formula, symmetry, case, method, result
tetragonal YZn2Ge, #123, "ε_biax = +2.4% in the (001) plane, all other strains zero", AM05, "D(E) averaged from about 0.2 eV below to about 0.2 eV above EF 0.302 states/eV per atom; ⟨vF⟩ 8.784 10⁵ m/s; strain energy per atom 13.29 meV per atom; average in-plane normal stress (+ tensile, − compressive) 4.627 GPa"
rhombohedral BaAgF6, #166, -, DFT-PBEsol, D(E) averaged from about 0.2 eV below to about 0.2 eV above EF 0.652 states/eV per atom
hexagonal Mo2BSi, #194, -, SG4, D(E) averaged from about 0.2 eV below to about 0.2 eV above EF 0.510 states/eV per atom
hexagonal ScAgSn, #187, -, AM05, D(E) averaged from about 0.2 eV below to about 0.2 eV above EF 0.552 states/eV per atom; ⟨vF⟩ 4.689 10⁵ m/s